transition-state theory on rev-vdW-DF2//r²SCAN+rVV10 run on bare TiN(100) slab, reaction C2H5* → C2H4 + H* at a full inhibitor layer of iodoethane (bound by EtI → C2H5* + I*; 1.7 per nm²), 1.78 nm² cell (remark: r2SCAN+rVV10 missed its lab check on layers' densities and losses) finished: Arrhenius activation energy for the forward reaction (250 °C) = 1.11 eV, log10 k_fwd (k_fwd in s⁻¹) at 250 °C = 2.5, log10 of the rate constant of the reverse reaction in s⁻¹ at 250 °C = 9.3, Arrhenius desorption energy E_des of the gaseous product, T = 250 °C = 0.60 eV, lg(k_des/s⁻¹) for gaseous product desorption, T = 250 °C = 9.9
r²SCAN+rVV10 run on bare Pt(111), reaction MoO2Cl2 → MoO2Cl* + Cl* at a full inhibitor layer of acetic acid (bound by AcOH → C2H3O2* + ½ H2; 7.2 per nm²), 1.67 nm² cell (remark: not checked against measurements; an inhibitor lifts off the surface, over an unknown barrier; from a constrained structure, not a true saddle; includes a rearrangement of the surface; the inhibitors move aside, over an unknown barrier; the top may be a constrained point on the way into the layer) finished: ΔETS (vs. separated reactants) = 0.39 eV, ETS(inhibited) − ETS(uninhibited), each at its best site = 1.98 eV
transition-state theory on rev-vdW-DF2//r²SCAN+rVV10 run on amorphous-like RuO2 layer on Ru(0001) with 3.8 surface OH per nm² (modelling Ru's native oxide), reaction C3H9OSi* + H2 → C3H10OSi + H* at a full inhibitor layer of (dimethylamino)trimethylsilane (bound by SiMe3(NMe2) + H* → SiC3H9* + C2H7N; 2.5 per nm²), 1.57 nm² cell, gas at 10 Pa (remark: r2SCAN+rVV10 missed its lab check on layers' densities and losses; its electronic state is in doubt; one patch of a glass that a learned potential made; with estimated vibrations) finished: Arrhenius desorption energy E_des of the gaseous product, T = 250 °C = 1.14 eV, lg(k_des/s⁻¹) for gaseous product desorption, T = 250 °C = 7.5
transition-state theory on HSE06-D3(BJ)//r²SCAN+rVV10 run on a-Al2O3 slab with 7.2 surface OH per nm², reaction [C8H17O3P]H* + MoCl5 → [C8H17O3P]MoCl4* + HCl at a full inhibitor layer of octylphosphonic acid (bound by OctPO3H2 → OctPO3H2*; 4.5 per nm²), less one molecule per cell,, 1.11 nm² cell, gas at 10 Pa (remark: not checked against measurements; from a constrained structure, not a true saddle; one patch of a glass that a learned potential made; the products lie above the transition state; the reference layer relaxed to a lower form; the slab has a lower form; with estimated vibrations) finished: Arrhenius activation energy for reaction from the adsorbed state (400 °C) = 0.34 eV, decadic logarithm of the rate coefficient in s⁻¹ for reaction out of the adsorbed state at 400 °C = 7.8, log10 of the reactive sticking coefficient at 400 °C = -1.6
RPBE//r²SCAN+rVV10 run on bare Cu(111), reaction Co(iPr-amd)2 → C16H33CoN4* + H* (by C-H scission; Co(iPr-amd)2 = bis(N,N'-diisopropylacetamidinato)cobalt), 1.48 nm² cell (remark: not checked against measurements) finished: reaction energy to the adsorbed products, relative to the separated reactants = 2.21 eV
optB88-vdW//r²SCAN+rVV10 run on Si0.5Ge0.5(100) with OH on each dimer's Si and H on its Ge, on alternate sides of the row, full inhibitor layer of aniline (bound by aniline → C6H6N* + H*, opening a bond of the surface), 1.22 nm² cell, 3.3 molecules per nm² (remark: r2SCAN+rVV10 missed its lab check on layers' densities and losses; this layer may not form) finished: average reaction energy per molecule = -0.69 eV
transition-state theory on optB88-vdW//r²SCAN+rVV10 run on W(110) (clean surface), reaction MoO2Br2 → MoO2Br2* (between the inhibitors) at a full inhibitor layer of butanethiol (bound by BuSH → C4H9S* + ½ H2; 6.1 per nm²), less one molecule per cell,, 1.48 nm² cell, gas at 10 Pa (remark: not checked against measurements; from a constrained structure, not a true saddle; the adsorbed precursor is ionized, so this holds only at about one per cell; the inhibitors move aside, over an unknown barrier; the reference layer relaxed to a lower form; the top may be a constrained point on the way into the layer; with estimated vibrations) finished: decadic logarithm of the rate coefficient in s⁻¹ for reaction out of the adsorbed state at 400 °C = 6.6
optB88-vdW//r²SCAN+rVV10 run on a-SiO2 slab with 4.1 surface OH per nm², reaction O-H* + Ru(tmm)(CO)3 → O-Ru(CO)3(tmm·H)* (Ru(tmm)(CO)3 = tricarbonyl(trimethylenemethane)ruthenium) at a full inhibitor layer of (dimethylamino)dimethyl(octyl)silane (bound by SiMe2(nOct)(NMe2) + H* → SiC10H23* + C2H7N; 2.8 per nm²), less one molecule per cell,, 1.45 nm² cell (remark: not checked against measurements; one patch of a glass that a learned potential made; the reference layer relaxed to a lower form; the slab has a lower form) finished: ΔETS (vs. separated reactants) = 0.70 eV, activation energy from the adsorbed state = 1.65 eV, ETS(inhibited) − ETS(uninhibited), each at its best site = 0.80 eV, reaction energy to the adsorbed products, relative to the separated reactants = -0.66 eV